DFT results

| formula | case | functional | remark | log10 of the rate constant of the reaction from the adsorbed state in s⁻¹ (250 °C) |
|---|---|---|---|---|
| amorphous Al2O3 surface bearing 7.2 OH groups per nm² | reaction Ta(NMe2)5 → Ta(NMe2)4* + NMe2* (Ta(NMe2)5 = pentakis(dimethylamido)tantalum), 1.11 nm² periodic slab, gas held at 10 Pa | transition-state theory on rev-vdW-DF2//r2SCAN+rVV10 | this method missed its lab check on sticking probabilities; a higher saddle may lie on the way; a lower path may exist; crowded by its periodic images; includes a rearrangement of the surface; one patch of a glass that a learned potential made; other bonds change too; the slab has a lower form; with estimated vibrations | -10.6 |
| amorphous SiO2 with 4.1 OH per nm² | reaction O-H* + Ru(chd)(CO)3 → O-Ru(CO)3(chd·H)* (Ru(chd)(CO)3 = tricarbonyl(1,3-cyclohexadiene)ruthenium) at a full inhibitor layer of acetic acid (bound by AcOH + OH* → C2H3O2* + H2O; 3.4 per nm²), less one molecule per cell,, 1.45 nm² cell, gas at 10 Pa | transition-state theory on optB88-vdW//r2SCAN+rVV10 | not checked against measurements; an unconfirmed saddle; one patch of a glass that a learned potential made; the slab has a lower form; with estimated vibrations | 0.0 |
| bare ruthenium(0001) | reaction Ru(tmm)(CO)3 → Ru(tmm)(CO)2* + CO* (Ru(tmm)(CO)3 = tricarbonyl(trimethylenemethane)ruthenium) at a full inhibitor layer of pivalic acid (bound by tBuCOOH → C5H9O2* + ½ H2; 3.8 per nm²), less one molecule per cell,, 1.57 nm² periodic slab, gas held at 10 Pa | transition-state theory on optB88-vdW//r2SCAN+rVV10 | not checked against measurements; from a constrained structure, not a true saddle; the inhibitors move aside, over an unknown barrier; the rate leaves out the wait in a deeper state, so may be far too fast; the top may be a constrained point on the way into the layer; with estimated vibrations | 5.2 |
| a-Si3N4 slab terminated by NH2 (4.3 nm⁻²) and NH (4.3 nm⁻²) | reaction [C5H7O2]* + HfCp(NMe2)3 → NMe2* + [C5H7O2]Hf(C5H5)(NMe2)2 (HfCp(NMe2)3 = (cyclopentadienyl)tris(dimethylamido)hafnium) at a full inhibitor layer of acetylacetone (enol) (bound by Hacac + NH2* → C5H7O2* + NH3; 3.4 per nm²), less one molecule per cell,, 1.16 nm² periodic slab, gas held at 10 Pa | transition-state theory on optB88-vdW//r2SCAN+rVV10 | not checked against measurements; from a constrained structure, not a true saddle; its edge-sharing tetrahedra may be unusually reactive; one patch of a glass that a learned potential made; the slab has a lower form; with estimated vibrations | -31.2 |